First-principles data

GGA-PBEsol gives MgNa2Se2 (space group P-4m2) a lattice constant a of 4.555 Å, a lattice constant c of 6.690 Å, a density of 2.730 g/cm³, a mean distance to the nearest neighbour of 2.754 Å and a mean distance from Se to its 6 nearest neighbours of 2.788 Å.
r²SCAN gives LiBiBr4 (space group C2/m) a calculated smallest direct gap of 2.942 eV.
MACE-MPA-0 (machine-learned potential) predicts that the (010) Ge2NbSi2W surface (space group Amm2) (9.4 Å film) has a surface energy of 1.53 J/m2.
GGA-PBEsol predicts that ScGaYAlN4 (space group Pm) has a formation energy of -1.27 eV/atom.
GGA-PBEsol predicts that a neutral Sn interstitial in Ag9In2Sn (space group P2/m) (24-atom cell, from the pure elements) has a formation energy of 2.63 eV.
GGA-PBEsol predicts that C2Hf4N4NbZr (space group Amm2) has a formation energy of -1.58 eV/atom.
GFN1-xTB (tight binding) gives Al2As3Ga (space group Imm2) a volume of 22.4 Å³/atom.
DFT-LDA predicts that MgCo6Ge6 (space group P6/mmm) (remark: doubtful: it includes the strain energy of another functional's geometry) has a formation energy of -0.22 eV/atom.
r²SCAN predicts that the (100) surface of LaCuAl3 (space group I4mm) (6.4 Å film) has a calculated band gap of 0.00 eV.
DFT-LDA predicts that the (110) zinc-blende aluminium phosphide surface (space group F-43m) (11.6 Å film) has an ionization energy of 5.78 eV.
PBE+D3(BJ) gives Br at the S position (BrS) in 1T-tantalum(IV) sulfide (1 in 18) a density of states within about 0.4 eV of the Fermi level of 0.342 states/eV per atom.
GGA-PBEsol gives ordered AlP0.6As0.4 (space group R3m) a bulk modulus of 81 GPa.
r²SCAN predicts that the (10-10) surface of delta′-NbN (space group P63/mmc) (12.8 Å film) has a surface energy of 2.45 J/m2.
GGA-PBE predicts that the (111) face of Nb (niobium metal) (space group Im-3m) (4.7 Å film) has a calculated band gap of 0.00 eV. In the lab, bulk Nb (Im-3m) shows a band gap of 0 eV (a metal, no gap).
r²SCAN predicts that the (111) α-germanium surface (9.8 Å film, hydrogen-capped) has an ionization energy of 4.61 eV.
GGA-PBE gives the (11-20) PdRuSi4 surface (space group R-3m) (6.0 Å film) (remark: doubtful: the cells may differ in a second way, such as a distortion that only some of them made, so their differences needn't come from the stated change) a work function of 4.76 eV.
SevenNet-l3i5 (machine-learned potential) gives the (001) trirutile lithium hexafluorotitanate surface (13.6 Å film) a surface energy of 0.24 J/m2.
GGA-PBE predicts that Ge at the C position (GeC) (next to 6 Ti) in Al2C2NbTi3 (space group P3m1) (25% Ge) has a density of states within about 0.4 eV of the Fermi level of 0.504 states/eV per atom.
PBE0@PBE gives the (010) Al2GeO7Si surface (space group Cm) (3.9 Å film) (remark: doubtful: the cell's symmetry or starting geometry may have kept it from a lower structure) an electron affinity of 3.69 eV.
DFT-LDA gives Ta2O5 (tantala) (space group Cmmm) a lattice constant a of 3.817 Å, a lattice constant b of 12.92 Å, a lattice constant c of 3.842 Å, a density of 7.743 g/cm³, a mean distance to the nearest neighbour of 1.924 Å and a shortest distance between two atoms of 1.893 Å. As measured, Ta2O5 (phase not stated) has a density of 8.2 g/cm³ (given as specific gravity).
GGA-PBE predicts that the (0001) surface of hexagonal La2O3 (space group P-3m1) (12.4 Å film) has an electron affinity of 1.49 eV. When La2O3 (P-3m1) is measured, the electron affinity is 1.9 eV.
SevenNet-0 (machine-learned potential) gives a neutral Se-on-Te antisite (site 2 of 2) in In4TeSe2S (space group P3m1) (48-atom cell, from the pure elements) (remark: doubtful: it includes the strain energy of another functional's geometry) a formation energy of -0.71 eV.
GGA-PBEsol gives a neutral Br self-interstitial (Br_i) in Br2CsGeI (space group Pm) (30-atom cell) a largest shift of a host atom of 1.628 Å.
GGA-PBE gives a slab cut parallel to the (11-20) plane of CsMgCl3 (cesium magnesium trichloride) (about 7 Å thick (on the ordered crystal's own axes)) an ionization energy of 6.77 eV.